Computed values

Q: What does r2SCAN give for the 193Ir Mössbauer spectrum of La6Ir2In (space group C2/m)?
A: The Ir quadrupole splitting is 4.65 mm/s, the Ir-site V_zz is 29.9 ×10²¹ V/m² and the iridium electric field gradient (EFG) asymmetry parameter is 0.24.

Task: estimate the r2SCAN+rVV10 shifted to the HSE06 gap result for triclinic C15H9F5N2O (space group P-1).
Answer: Abbe value 4.2

Task: estimate the r2SCAN + spin-orbit coupling result for orthorhombic Fe3Ge (space group Pmmn).
Answer: anisotropy constant K 0.39 MJ/m³, magnetic anisotropy energy (MAE) 0.040 meV per magnetic atom, anisotropy field 0.54 T, hardness parameter κ 0.38 and theoretical limit of the magnetic energy product (BH)_max 559 kJ/m³

Q: What does r2SCAN+rVV10 with HSE06 band edges give for the Ta2Se3(10-1)/rhombohedral GeTe(11-20) interface (remark: this method failed a lab check: a barrier's change between two metals on one substrate)?
A: The p-SBH is 0.13 eV.

Task: estimate the r2SCAN result for tetragonal InY5Zn2 (space group I4/mcm).
Answer: number of interstitial electrons per formula unit 0.11

Task: estimate the r2SCAN+U result for triclinic CoO14S2Te2Y2 (space group P-1) (at 300 K).
Answer: grain-interior phonon thermal conductivity parallel to a at 100 nm grain size 2.1 W/(m K) and lattice thermal conductivity κ_L of an individual 100 nm crystallite along the b axis 1.6 W/(m K)

Task: estimate the r2SCAN shifted to the HSE06 gap + spin-orbit coupling result for monoclinic Na2O6OsTl2 (space group C2/m).
Answer: α_dir(589 nm) 29 per μm

Q: What does GW (G0W0 from r2SCAN) give for hexagonal silver cobaltite (AgCoO2) (space group P6_3/mmc)?
A: The calculated smallest direct gap is 1.84 eV, the calculated band gap with SOC is 1.68 eV and the calculated smallest direct gap including spin–orbit coupling (SOC) is 1.84 eV.

Task: estimate the r2SCAN+rVV10 with HSE06 band edges result for a Mn dopant on a Ga site (Mn_{Ga}) in cubic ordered In0.875Ga0.125P (space group F-43m) (in the growth that favours it most).
Answer: formation energy in the 0 charge state with the Fermi level at the valence band maximum 1.19 eV

Q: What does r2SCAN give for orthorhombic IrSn8Sr4 (space group Pmm2)?
A: The Ir-site V_zz is -10.0 ×10²¹ V/m², the iridium electric field gradient (EFG) asymmetry parameter is 0.15, the unsigned quadrupole coupling constant (QCC) of Ir is 198 MHz and the highest-frequency Ir NQR line is 99.5 MHz.

Task: estimate the r2SCAN result for the 197Au Mössbauer resonance in tetragonal Au2GaMg3 (space group P4/mmm).
Answer: Au quadrupole splitting 0.11 mm/s

Q: What does r2SCAN with HSE06 band edges give for a Nb dopant on a Ti site (Nb_{Ti}) in tetragonal Mg3N4SrTi (space group I4_1/a)?
A: The ε(+/0) − E_v is 3.02 eV and the E_c − ε(+/0) is 0.58 eV.

Q: What does r2SCAN give for LiO3 (space group Imm2)?
A: The rms vibrational amplitude of lithium along a single axis at T = 298 K is 0.143 Å and the rms vibrational amplitude of oxygen along a single axis at T = 298 K is 0.121 Å.

Q: What does r2SCAN give for hexagonal CuNiO2 (space group P6_3/mmc)?
A: The magnon stiffness constant D is 816 meV Å² and the exchange stiffness is 7.8 pJ/m.

Q: What does r2SCAN+rVV10 with HSE06 band edges give for the NbO(100)/BiS2(10-1) interface (remark: this method failed a lab check: a barrier's change between two metals on one substrate)?
A: The n-SBH is 0.11 eV and the p-SBH is 1.12 eV.

Task: estimate the r2SCAN result for the Al–B complex (Al_{Si}–B_{Si}) in elemental silicon (Si).
Answer: lowest obtained energy ΔE_min at 3.85 Å defect spacing and charge -2, measured from the closest-pair configuration 0.04 eV, lowest obtained energy ΔE_min at 4.52 Å defect spacing and charge -2, measured from the closest-pair configuration 0.02 eV and lowest obtained energy ΔE_min at 5.45 Å defect spacing and charge -2, measured from the closest-pair configuration -0.03 eV

Q: What does r2SCAN + spin-orbit coupling give for naldrettite (Pd2Sb) (remark: The undoped crystal's own electrons and holes change the coefficient by 10 μV/K or more up to 10²¹ per cm³ at 300 K, up to 10²¹ at 600 K and up to 10²¹ at 900 K, and the second set's often at heavier doping and lower temperature too. Those values, of which some even have their sign reversed, hang on the overlap, and on giving electrons and holes the same relaxation time. HSE06 gives these bands no gap)?
A: The Seebeck coefficient α at 300 K without doping is -1 μV K⁻¹ and the Seebeck coefficient α at 900 K without doping is 8 μV K⁻¹.

Q: What does r2SCAN+rVV10 with HSE06 band edges give for PtGeSe(010) on top of BiOBr(001) (remark: this method missed its lab check)?
A: The conduction band step from BiOBr to PtGeSe is 0.29 eV.

Q: What does r2SCAN give for antifluorite magnesium methanide?
A: The hole polaron effective mass is 1.2 m0.

Task: estimate the r2SCAN result for Ba4Ag (space group Fdd2).
Answer: Ag-site V_zz 1.28 ×10²¹ V/m² and silver electric field gradient (EFG) asymmetry parameter 0.82

Q: What does r2SCAN give for the 193Ir Mössbauer spectrum of RhIr2 (space group P-3m1)?
A: The Ir quadrupole splitting is 0.28 mm/s, the Ir-site V_zz is 1.79 ×10²¹ V/m² and the iridium electric field gradient (EFG) asymmetry parameter is 0.00.

Q: What does HSE06 give for a chemically disordered alloy of ZrxCr1−xO2 (x = 0.75) (space group P2_1/c)?
A: The calculated bandgap is 2.6 eV.

Q: What does r2SCAN+rVV10 with HSE06 band edges give for Mo0.25W0.75Te2 on Bi2Se3 (remark: unreliable, as it has next to no gap)?
A: The conduction band step from Bi2Se3 to Mo0.25W0.75Te2 is 1.790 eV.

Task: estimate the r2SCAN result for tetragonal Ge2Pt4Sr (space group P4_2/mnm).
Answer: Pt-site V_zz -7.27 ×10²¹ V/m² and platinum electric field gradient (EFG) asymmetry parameter 0.53

Q: What does HSE06 give for Cs2U2TiS6 (space group C2/m)?
A: The calculated smallest direct gap is 0.62 eV.

Q: What does r2SCAN give for monoclinic O6RhSr2Ti (space group C2/m)?
A: The T_Curie is 222 K, the T_MFA is 315 K, the Curie–Weiss θ is 315 K, the magnon stiffness constant D is 459 meV Å² and the exchange stiffness is 1.5 pJ/m.

Q: What does r2SCAN+U give for triclinic CaO6Sc2V (space group P1)?
A: The rms vibrational amplitude of calcium along a single axis at T = 298 K is 0.083 Å, the rms vibrational amplitude of scandium along a single axis at T = 298 K is 0.068 Å, the rms vibrational amplitude of vanadium along a single axis at T = 298 K is 0.064 Å and the rms vibrational amplitude of oxygen along a single axis at T = 298 K is 0.079 Å.

Q: What does r2SCAN give for tetragonal Ge2IrPdSr (space group I-4m2)?
A: The Ir-site V_zz is -10.5 ×10²¹ V/m² and the iridium electric field gradient (EFG) asymmetry parameter is 0.00.

Q: What does r2SCAN + spin-orbit coupling give for monoclinic Ag2In2S5Zn (space group Cm) (remark: The undoped crystal's own electrons and holes change the coefficient by 10 μV/K or more up to 10¹⁸ per cm³ at 600 K and up to 10¹⁹ at 900 K, and the second set's often at heavier doping and lower temperature too. Those values, of which some even have their sign reversed, hang on the gap, and on giving electrons and holes the same relaxation time. r2SCAN usually makes a gap too narrow. HSE06 gives these bands a gap of 1.25 eV)?
A: The n_i at 300 K is 8.6e+13 cm^-3.

Q: What does r2SCAN give for cubic O8SbTe3 (space group Ia-3)?
A: The antimony 5s occupation number per atom is 1.2, the occupied Sb 5s band center relative to the valence band maximum is -8.10 eV, the antimony 5p occupation number per atom is 1.1, the occupied Sb 5p band center relative to the valence band maximum is -7.07 eV, the tellurium 5s occupation number per atom is 1.4 and the occupied Te 5s band center relative to the valence band maximum is -10.58 eV.

Task: estimate the PBEsol result for Heusler Co2FeGe (space group Fm-3m).
Answer: plasma frequency of the majority-spin carriers 5.7 eV, majority-spin electronic density of states N_↑(E_F) 0.19 per eV per atom, λ (majority spin) 0.20, transport e-ph coupling strength of majority-spin electrons 0.23, minority-spin plasma energy 1.6 eV and density of states at the Fermi energy in the minority spin channel 0.81 per eV per atom

Q: What does r2SCAN+rVV10 give for a film of ZnSiAs2(110) on BPO4(100)?
A: The work of separation is 0.17 J m-2, the minimum atom–atom distance between film and substrate is 3.03 Å and the interface dipole potential step ΔV is 0.09 eV.